Calculated properties

compound & space group & system & method & largest displacement of a host atom [Å] \\
\hline
tetragonal Nb₂AlSb₃ & P4̄m2 & neutral interstitial Sb, simulation box of 24 atoms & r²SCAN & 0.671 \\